Computed values

| compound | symmetry | theory | remark | result |
|---|---|---|---|---|
| Na$_2$BeF$_4$ | P2$_1$/c | HSE06 | - | calculated smallest valence-to-conduction band separation at the same k-point 9.21 eV; calculated E$_{gap}$ with SO coupling 9.21 eV |
| Sr2AuAs | Fm-3m | HSE06 | - | calculated smallest valence-to-conduction band separation at the same k-point 1.11 eV; calculated E$_{gap}$ with SO coupling 0.72 eV; calculated lowest direct energy gap with spin–orbit effects 0.82 eV |
| C$_{18}$H$_9$Cl$_2$N$_3$O$_3$ | P$\bar{1}$ | HSE06 | - | calculated smallest valence-to-conduction band separation at the same k-point 3.98 eV; calculated E$_{gap}$ with SO coupling 3.92 eV |
| Tl2U3SbO12 | C2/m | HSE06 | - | calculated smallest valence-to-conduction band separation at the same k-point 2.91 eV |
| C$_{16}$H$_{20}$MnN$_6$O$_8$ | P$\bar{1}$ | HSE06 | - | calculated smallest valence-to-conduction band separation at the same k-point 2.84 eV |
| Ho$_2$O$_2$Se | P$\bar{3}$m1 | GW (G0W0@r²SCAN) | 4f levels left out | calculated smallest valence-to-conduction band separation at the same k-point 3.90 eV; Z factor at the valence band edge 0.81; QP weight at the CBM 0.84 |
| Rb$_2$OsO$_2$Br$_4$ | I4/mmm | r²SCAN+rVV10 | - | calculated smallest valence-to-conduction band separation at the same k-point 1.90 eV; calculated E$_{gap}$ with SO coupling 1.89 eV |
| C15H7NO3S | P-1 | r²SCAN+rVV10 | - | calculated smallest valence-to-conduction band separation at the same k-point 1.84 eV |
| AlVO$_3$ | P1 | HSE06 | - | calculated smallest valence-to-conduction band separation at the same k-point 2.25 eV |
| NaLiBeF4 | Pnma | HSE06 | - | calculated smallest valence-to-conduction band separation at the same k-point 9.97 eV; calculated E$_{gap}$ with SO coupling 9.97 eV |
| SmTbEr$_2$N$_4$ | P2/m | HSE06 | 4f levels left out | calculated smallest valence-to-conduction band separation at the same k-point 0.79 eV |
| Cs$_2$RbSr$_2$Cl$_7$ | I4/mmm | HSE06 | - | calculated smallest valence-to-conduction band separation at the same k-point 6.31 eV; calculated E$_{gap}$ with SO coupling 6.17 eV |